{"compound": "3-layer stack of α-In2Se3 (fourfold side down) in AbBcA CbBaC AbBcA stacking", "system": "stacking listed bottom to top, anions in uppercase", "method": "optB86b-vdW", "remark": "not checked against measurements; rough, as the gap is nearly or fully closed", "VB edge position relative to E_vac on the upper side [eV]": -6.442, "E_CBM w.r.t. the vacuum above the top surface [eV]": -6.520}
{"compound": "4-layer stack of H-MoTe2 in AbA BcB CbC BaB stacking", "system": "stacking listed bottom to top, anions in uppercase", "method": "rev-vdW-DF2 with spin-orbit coupling", "remark": "not checked against measurements", "VBM energy at K with the top-side vacuum level set to zero [eV]": -4.955, "contribution of layer 1 from the bottom to the valence band maximum [%]": 0.00, "contribution of layer 2 from the bottom to the valence band maximum [%]": 0.00, "contribution of layer 3 from the bottom to the valence band maximum [%]": 2, "contribution of layer 4 from the bottom to the valence band maximum [%]": 98, "vacuum-aligned CBM at fractional position 0.60 along Γ→K (top-side vacuum reference) [eV]": -4.204}
{"compound": "a 5-layer stack of MoS2 in AbA BaB AbA BaB AbA stacking", "system": "sites lettered from the bottom, anions in capitals", "method": "rev-vdW-DF2 with spin-orbit coupling", "remark": "not checked against measurements", "vacuum-aligned VBM at Γ (upper-side vacuum) [eV]": -5.550, "contribution of layer 1 from the bottom to the valence band maximum [%]": 6, "contribution of layer 2 from the bottom to the valence band maximum [%]": 26, "contribution of layer 3 from the bottom to the valence band maximum [%]": 38, "contribution of layer 4 from the bottom to the valence band maximum [%]": 26, "contribution of layer 5 from the bottom to the valence band maximum [%]": 6}
{"compound": "5-layer stack of WSe2 in AbA BaB CbC BaB AbA stacking", "system": "stacking listed bottom to top, anions in uppercase", "method": "HSE06 on r2SCAN+rVV10 geometries", "remark": "not checked against measurements", "vacuum-aligned VBM at Γ (upper-side vacuum) [eV]": -5.258, "contribution of layer 1 from the bottom to the valence band maximum [%]": 6, "contribution of layer 2 from the bottom to the valence band maximum [%]": 27, "contribution of layer 3 from the bottom to the valence band maximum [%]": 34, "contribution of layer 4 from the bottom to the valence band maximum [%]": 27, "contribution of layer 5 from the bottom to the valence band maximum [%]": 6}
{"compound": "5-layer stack of WS2 in AbA BcB CaC BcB CaC stacking", "system": "stacking listed bottom to top, anions in uppercase", "method": "LDA", "remark": "not checked against measurements", "VB edge position relative to E_vac on the upper side [eV]": -5.320, "E_CBM w.r.t. the vacuum above the top surface [eV]": -4.366}
{"compound": "stack of MoSe2, WSe2 and WSe2 (bottom to top) in AbA BcB CaC stacking", "system": "stacking notation starts at the bottom, capitals mark anions, common in-plane lattice imposed on the layers", "method": "optB86b-vdW", "remark": "not checked against measurements", "VB edge position relative to E_vac on the upper side [eV]": -5.156, "E_CBM w.r.t. the vacuum above the top surface [eV]": -4.088}
{"compound": "an antiparallel bilayer of InSe in AbbA CbbC stacking", "system": "sites lettered from the bottom, anions in capitals", "method": "optB86b-vdW", "remark": "not checked against measurements", "VB edge position relative to E_vac on the upper side [eV]": -5.795, "E_CBM w.r.t. the vacuum above the top surface [eV]": -4.795}
{"compound": "stack of MoS2, MoS2 and WS2 (bottom to top) in AbA CaC BcB stacking", "system": "stacking notation starts at the bottom, capitals mark anions, common in-plane lattice imposed on the layers", "method": "rev-vdW-DF2 with spin-orbit coupling", "remark": "not checked against measurements", "vacuum-aligned VBM at Γ (upper-side vacuum) [eV]": -5.462, "contribution of layer 1 from the bottom to the valence band maximum [%]": 23, "contribution of layer 2 from the bottom to the valence band maximum [%]": 56, "contribution of layer 3 from the bottom to the valence band maximum [%]": 22, "vacuum-aligned CBM at fractional position 0.53 along Γ→K (top-side vacuum reference) [eV]": -4.397, "layer 1 character of the conduction-band minimum (bottom layer = 1) [%]": 24}